{"compound": "calcium silver telluride (CaAg2Te2)", "space_group": "P-3m1", "method": "r2SCAN+rVV10", "lattice vibrational free energy at 50 K [meV atom⁻¹]": 16, "lattice vibrational free energy at 100 K [meV atom⁻¹]": 7, "lattice vibrational free energy at 200 K [meV atom⁻¹]": -25, "lattice vibrational free energy at 298 K [meV atom⁻¹]": -69, "lattice vibrational free energy at 600 K [meV atom⁻¹]": -248, "lattice vibrational free energy at 1000 K [meV atom⁻¹]": -546}
{"compound": "SrMg2As2O8", "space_group": "P-1", "system": "at T = 600 K", "method": "r2SCAN", "median mean free path (MFP) of heat-conducting phonons [nm]": 12, "median group velocity of heat-carrying phonons [km/s]": 3.0, "median τ of heat-carrying phonons [ps]": 3.3}
{"compound": "SrSO3", "space_group": "P21/m", "method": "r2SCAN", "remark": "without LO-TO splitting", "maximum zone-center phonon frequency (no LO-TO splitting) [cm-1]": 977}
{"compound": "TiPO4F", "space_group": "C2/c", "system": "hole-type charge carriers", "method": "r2SCAN+SOC", "Seebeck coefficient at 900 K and a carrier concentration of 1e+18 cm⁻³ [uV/K]": 856, "Seebeck coefficient at 900 K and a carrier concentration of 1e+19 cm⁻³ [uV/K]": 658, "Seebeck coefficient at 900 K and a carrier concentration of 1e+20 cm⁻³ [uV/K]": 460, "Seebeck coefficient at 900 K and a carrier concentration of 1e+21 cm⁻³ [uV/K]": 262}
{"compound": "SnMg2GeN4", "space_group": "Pmn21", "method": "r2SCAN", "spontaneous electric polarisation (P_s) [μC/cm²]": 120, "upper limit of the energy barrier to polarisation reversal [meV atom⁻¹]": 152, "upper limit on the depth of the polar energy well [meV atom⁻¹]": 152, "upper bound on the ideal switching field [MV/cm]": 33.7, "nonpolar reference energy per atom above the polar state [meV atom⁻¹]": 152}
{"compound": "Li2BeSiO4", "space_group": "C2221", "method": "HSE06", "electronic dielectric constant": 2.59, "refractive index (RI)": 1.61, "Δn": 0.020, "optical reflectivity at photon energies below E_g": 0.055, "α_e [Å³ per formula unit]": 5.95, "experiment": "Li2BeSiO4 (liberite, Pc): refractive index = 1.633 (at 589 nm, middle principal value)"}
{"compound": "BaRu2Ge2", "space_group": "Fddd", "method": "r2SCAN", "phonon energy at which the cumulative resistivity at 77 K reaches 50% of its total [meV]": 11}
{"compound": "ScNi4Sn intermetallic", "space_group": "F-43m", "method": "PBEsol+SOC", "bulk resistivity at room temperature [μΩ·cm]": 60.0}